Computed values

compound  symmetry  theory  offset of the lowest direct gap above the band gap, calculated with the optimally tuned hybrid [eV]
Li12Cu10Te11  P1  an optimally tuned hybrid (PBE-based, with a spin-orbit correction)  0.31
RbInO2  Pbca  an optimally tuned hybrid (PBE-based, with a spin-orbit correction)  0.00
kesterite Ag2ZnGeS4  I-4  an optimally tuned hybrid (PBE-based, with a spin-orbit correction)  0.00
ordered LiGa₀.₂₅Al₀.₇₅O₂  C2  an optimally tuned hybrid (PBE-based, with a spin-orbit correction)  0.00
ordered Ba₁.₅Sr₁.₅BeO₄  C2  an optimally tuned hybrid (PBE-based, with a spin-orbit correction)  0.00
tetragonal InTlSe₂  -  an optimally tuned hybrid (PBE-based, with a spin-orbit correction)  0.00
CuZn2GaTe4  I-4  an optimally tuned hybrid (PBE-based, with a spin-orbit correction)  0.00
SnPdBaS₄  I4/mcm  an optimally tuned hybrid (PBE-based, with a spin-orbit correction)  0.04
rutile GeO₂  P4₂/mnm  an optimally tuned hybrid (PBE-based, with a spin-orbit correction)  0.00
HfSiO4  I41/amd  an optimally tuned hybrid (PBE-based, with a spin-orbit correction)  0.40
Ca6Cd2As2S5  R-3m  an optimally tuned hybrid (PBE-based, with a spin-orbit correction)  0.58
Hg₉O₂F₁₄  P3̄  an optimally tuned hybrid (PBE-based, with a spin-orbit correction)  0.07
LiCa3AlAs2Se2  P2/m  an optimally tuned hybrid (PBE-based, with a spin-orbit correction)  0.00
Sr2ThSi4O12  P4/nbm  an optimally tuned hybrid (PBE-based, with a spin-orbit correction)  0.00
Zr₃Mg₂CaN₆  Fddd  an optimally tuned hybrid (PBE-based, with a spin-orbit correction)  0.00
CaAl2Si2-type BaCd2As2  P-3m1  an optimally tuned hybrid (PBE-based, with a spin-orbit correction)  0.00
BaTeI  Immm  an optimally tuned hybrid (PBE-based, with a spin-orbit correction)  0.24
half-Heusler MgLiSb  -  an optimally tuned hybrid (PBE-based, with a spin-orbit correction)  0.89
KCu2PaSe4  C2/m  an optimally tuned hybrid (PBE-based, with a spin-orbit correction)  0.32
CsTeO₃F  P2₁/c  an optimally tuned hybrid (PBE-based, with a spin-orbit correction)  0.01
VCs₂SbSeS₄  Pnma  an optimally tuned hybrid (PBE-based, with a spin-orbit correction)  0.00
Tl4Sr3O5  P21/m  an optimally tuned hybrid (PBE-based, with a spin-orbit correction)  0.10
Sc₂PbSe₄  Pnma  an optimally tuned hybrid (PBE-based, with a spin-orbit correction)  0.33
WAcO₄Cl  C2/m  an optimally tuned hybrid (PBE-based, with a spin-orbit correction)  0.32
TiBe₄PbO₇  P6₃mc  an optimally tuned hybrid (PBE-based, with a spin-orbit correction)  0.00
GaTeI  Pnnm  an optimally tuned hybrid (PBE-based, with a spin-orbit correction)  0.04
orthorhombic Bi₂Se₃  -  an optimally tuned hybrid (PBE-based, with a spin-orbit correction)  0.04
ordered Hf₀.₅Zr₀.₅I₄  C2  an optimally tuned hybrid (PBE-based, with a spin-orbit correction)  0.12
Be₃MgTe₄  I4̄2m  an optimally tuned hybrid (PBE-based, with a spin-orbit correction)  0.00
Li4GaAl3Te4Se4  P1  an optimally tuned hybrid (PBE-based, with a spin-orbit correction)  0.27
pyrochlore Pt₂Bi₂O₇  -  an optimally tuned hybrid (PBE-based, with a spin-orbit correction)  0.10
GaRbO₂  I4̄2d  an optimally tuned hybrid (PBE-based, with a spin-orbit correction)  0.04